Calculated properties

v2-sregTM run on Ag5Li3 (space group P4/mmm, #123), biaxially strained by -1% in the (110) plane finished: electronic DOS in a window of about ±0.2 eV centered on the Fermi energy = 0.345 states/eV per atom
WC run on TiPd (space group P4/nmm, #129), same cell size and shape as TiAg finished: electronic DOS in a window of about ±0.2 eV centered on the Fermi energy = 1.139 states/eV per atom, average Fermi velocity = 2.335 10⁵ m/s
r²SCAN run on nickeline (NiAs) (space group P63/mmc), +1.5% biaxial strain in the (10-10) plane finished: electronic DOS in a window of about ±0.2 eV centered on the Fermi energy = 0.504 states/eV per atom, average Fermi velocity = 6.013 10⁵ m/s, strain energy per atom = 3.897 meV atom⁻¹, avg. in-plane stress (+ = tension) = 2.859 GPa
GGA-PBEsol run on Fe4Co3Pt (space group I4/mmm, #139) finished: electronic DOS in a window of about ±0.2 eV centered on the Fermi energy = 0.847 states/eV per atom, spin polarization around the Fermi energy = -63.48 %, largest atomic spin magnetic moment = 2.717 μB
WC run on LaMn2GeSi (space group I4mm), +1.5% biaxial strain in the (001) plane finished: electronic DOS in a window of about ±0.2 eV centered on the Fermi energy = 0.621 states/eV per atom, spin polarization around the Fermi energy = -15.37 %, largest atomic spin magnetic moment = 1.842 μB, magnetocrystalline anisotropy energy (positive for an easy axis) = 0.379 meV atom⁻¹, magnetocrystalline anisotropy energy per unit volume (positive values favor an easy axis) = 3.533 MJ/m³, orbital moment of the most magnetic element = 0.046 μB
optB88-vdW run on RhInCu2 (space group Pmm2, #25) finished: electronic DOS in a window of about ±0.2 eV centered on the Fermi energy = 0.453 states/eV per atom
r²SCAN+rVV10 run on Hf3Mn2Ag (space group P4/mmm, #123), at 5 GPa finished: electronic DOS in a window of about ±0.2 eV centered on the Fermi energy = 0.605 states/eV per atom
GGA-PBEsol run on IrNi5 (space group C2/m), +1.6% uniaxial strain along [001] finished: electronic DOS in a window of about ±0.2 eV centered on the Fermi energy = 1.747 states/eV per atom, spin polarization around the Fermi energy = -33.15 %, largest atomic spin magnetic moment = 0.593 μB, strain energy per atom = 2.376 meV atom⁻¹, uniaxial tensile stress (negative in compression) = 4.277 GPa
BEEF-vdW run on RePtS2Se2 (space group Cm, #8) finished: electronic DOS in a window of about ±0.2 eV centered on the Fermi energy = 0.666 states/eV per atom
N12 run on ScHfP2 (space group R-3m, #166) finished: electronic DOS in a window of about ±0.2 eV centered on the Fermi energy = 0.337 states/eV per atom, average Fermi velocity = 6.978 10⁵ m/s
MS-PBEl run on ScHfIrCo (space group F-43m, #216), biaxially strained by -2% in the (110) plane finished: electronic DOS in a window of about ±0.2 eV centered on the Fermi energy = 0.328 states/eV per atom, average Fermi velocity = 4.862 10⁵ m/s, spin polarization around the Fermi energy = 63.84 %, largest atomic spin magnetic moment = 1.365 μB
optB88-vdW run on LaMnP2 (space group R-3m, #166), same cell size and shape as LaTiP2 finished: electronic DOS in a window of about ±0.2 eV centered on the Fermi energy = 0.795 states/eV per atom, average Fermi velocity = 3.240 10⁵ m/s, spin polarization around the Fermi energy = 8.29 %, largest atomic spin magnetic moment = 2.919 μB
rSCAN run on rock salt VN (space group Fm-3m, #225) finished: electronic DOS in a window of about ±0.2 eV centered on the Fermi energy = 0.806 states/eV per atom, average Fermi velocity = 4.472 10⁵ m/s
AM05 run on Hf2CrZn (space group P4/mmm, #123) finished: electronic DOS in a window of about ±0.2 eV centered on the Fermi energy = 0.988 states/eV per atom, average Fermi velocity = 3.035 10⁵ m/s
SCAN run on Re3Cr2 (space group P4/mmm, #123) finished: electronic DOS in a window of about ±0.2 eV centered on the Fermi energy = 0.951 states/eV per atom
rVV10 run on Hf2Zr3N4 (space group P-3m1, #164) (remark: doubtful) finished: electronic DOS in a window of about ±0.2 eV centered on the Fermi energy = 0.436 states/eV per atom
GGA-PBEsol run on WZrTiSe6 (space group Cm, #8) finished: electronic DOS in a window of about ±0.2 eV centered on the Fermi energy = 0.538 states/eV per atom
WC run on AlB2-type TiB2 (space group P6/mmm), +3.38% shear strain between [1-100] and [11-20] finished: electronic DOS in a window of about ±0.2 eV centered on the Fermi energy = 0.132 states/eV per atom
GGA-PBEsol run on Y3Ga2PbGe (space group Cm, #8) finished: electronic DOS in a window of about ±0.2 eV centered on the Fermi energy = 0.609 states/eV per atom
HSE run on La2BiAs (space group P4/mmm, #123) finished: electronic DOS in a window of about ±0.2 eV centered on the Fermi energy = 0.054 states/eV per atom
GGA-PBEsol run on Ni3AuSe (space group Pm-3m, #221) finished: electronic DOS in a window of about ±0.2 eV centered on the Fermi energy = 0.591 states/eV per atom, elastic stiffness coefficient c11 = 311.3 GPa, elastic stiffness coefficient c12 = 37.27 GPa, elastic stiffness coefficient c44 = -13.27 GPa
r²SCAN+D3(BJ)-ATM+SOC run on PtCu5Al4 (space group P3m1, #156), biaxially strained by -3.6% in the (0001) plane (remark: doubtful) finished: electronic DOS in a window of about ±0.2 eV centered on the Fermi energy = 0.297 states/eV per atom
GGA-PBEsol run on Ca4Pd2Au (space group R-3m, #166) finished: electronic DOS in a window of about ±0.2 eV centered on the Fermi energy = 0.436 states/eV per atom
GGA-PBEsol run on CrWN2 (space group Pmm2, #25), biaxially strained by -1.6% in the (001) plane finished: electronic DOS in a window of about ±0.2 eV centered on the Fermi energy = 0.583 states/eV per atom, average Fermi velocity = 3.533 10⁵ m/s, strain energy per atom = 13.42 meV atom⁻¹, avg. in-plane stress (+ = tension) = -14.82 GPa